When SnGe4Se4Te [R3m] (-0.75% biaxial strain in the (0001) plane) is calculated with SevenNet-l3i5 (machine-learned potential) (remark: without LO-TO splitting), the highest zone-center phonon frequency is 201 cm-1.
We ran PBEsol on γ-CuTi (+2.4% biaxial strain parallel to (100)) (remark: without LO-TO splitting) and found that its highest zone-center phonon frequency is 298 cm-1.
When Pb<sub>5</sub>Se<sub>4</sub>Te [R-3m, No. 166] (pressurized to 2 GPa) is calculated with PET-MAD-S 1.6 (machine-learned potential) (remark: without LO-TO splitting), the highest zone-center phonon frequency is 165 cm-1.
We ran WC on TlKI<sub>2</sub> [R3m, No. 160] (+4.5% axial strain in the [11-20] direction) (remark: without LO-TO splitting) and found that its highest zone-center phonon frequency is 111 cm-1.
We ran rVV10 on W<sub>3</sub>SSe<sub>5</sub> [P3m1, No. 156] (remark: without LO-TO splitting) and found that its highest zone-center phonon frequency is 342 cm-1.
We ran PET-OMAD-S (machine-learned potential) on GaIn<sub>4</sub>P<sub>2</sub>Sb<sub>3</sub> [R3m, No. 160] (remark: without LO-TO splitting) and found that its highest zone-center phonon frequency is 332 cm-1.
We ran PBEsol on TaZrB<sub>4</sub> [Immm, No. 71] (remark: without LO-TO splitting) and found that its highest zone-center phonon frequency is 808 cm-1.
When AlInAu<sub>2</sub>Pt<sub>2</sub>Ti<sub>2</sub> [P-4m2, No. 115] is calculated with MACE-MPA-0 (machine-learned potential) (remark: without LO-TO splitting), the highest zone-center phonon frequency is 264 cm-1.
We ran PBEsol on Pd<sub>4</sub>Mn<sub>4</sub>Ge [I4/mmm, No. 139] (keeping the Ag<sub>4</sub>Pd<sub>4</sub>Ge lattice) (remark: without LO-TO splitting) and found that its highest zone-center phonon frequency is 217 cm-1.
We ran LDA on PdSr<sub>3</sub>Ba [Pm-3m, No. 221] (remark: without LO-TO splitting) and found that its highest zone-center phonon frequency is 143 cm-1.
When GaZn<sub>2</sub>W [P4/mmm, No. 123] is calculated with PET-OMat-S (machine-learned potential) (remark: without LO-TO splitting), the highest zone-center phonon frequency is 218 cm-1.
We ran HSE12s+SOC on InYLiCa [F-43m, No. 216] (keeping the CaLiScIn lattice) (remark: without LO-TO splitting) and found that its highest zone-center phonon frequency is 293 cm-1.
When Al<sub>4</sub>BP<sub>5</sub> [R3m, No. 160] (keeping the Al<sub>4</sub>BAs<sub>5</sub> lattice) is calculated with r2SCAN (remark: without LO-TO splitting), the highest zone-center phonon frequency is 653 cm-1.
When Pb<sub>3</sub>GeO<sub>6</sub> [R-3, No. 148] (keeping the Pb<sub>3</sub>SnO<sub>6</sub> lattice) is calculated with r2SCAN (remark: without LO-TO splitting), the highest zone-center phonon frequency is 563 cm-1.
We ran PBEsol on Ca3Al4Cd2 [P-62m] (remark: without LO-TO splitting) and found that its highest zone-center phonon frequency is 310 cm-1.
We ran PBEsol on wurtz-kesterite ZnAg<sub>2</sub>SiS<sub>4</sub> (-3% axial strain in the [001] direction) (remark: without LO-TO splitting) and found that its highest zone-center phonon frequency is 514 cm-1.